reaction AlH(EtCp)* → Al(EtCp)* + H* on Al-terminated Ni2Al3(10-11)
functional: harmonic transition-state theory on rev-vdW-DF2
remark: this method missed its lab check on barriers
log10 of the forward rate constant in s⁻¹ at 200 °C: 12.2
log10 of the forward rate constant in s⁻¹ at 300 °C: 12.3
log10 of the forward rate constant in s⁻¹ at 400 °C: 12.4
log₁₀(k_−1/s⁻¹), reverse step, per site with θ = 1 for each reacting adsorbate, T = 300 °C: 9.7